Calculated properties

| Compound | Space group | System | Theory | Average distance from each atom to its closest neighbor [Å] | Slab thickness between the outermost nuclei [Å] | Shortest interatomic contact [Å] |
|---|---|---|---|---|---|---|
| PtRh | I4₁/amd | (110) surface plane, thickness t = 6.8 Å | r2SCAN | 2.609 | 5.220 | 2.575 |
| MnBaPF | P4/nmm | (100) surface plane, thickness t = 5.9 Å | r2SCAN | 2.426 | 4.303 | 2.294 |
| Al₄Rh₃ | R3̄m | (0001) surface plane, thickness t = 20.2 Å | r2SCAN | 2.508 | 18.42 | 2.480 |
| Y₂Sb | I4/mmm | (100) surface plane, thickness t = 4.4 Å | r2SCAN | 3.138 | 3.131 | 3.093 |
| KNaHg2Br6 | R-3 | (11-20) surface, 10.7 Å film | r2SCAN | 2.678 | 10.18 | 2.495 |
| GaIn₄As₂Sb₃ | Imm2 | (100) surface plane, thickness t = 4.4 Å | r2SCAN | 2.632 | 3.147 | 2.393 |
| GaAg₆Au₅ | Immm | (001) surface plane, thickness t = 11.9 Å | r2SCAN | 2.820 | 10.21 | 2.676 |
| CoWGe | P6̄2m | (101̄0) surface plane, thickness t = 15.6 Å | r2SCAN | 2.400 | 14.72 | 2.277 |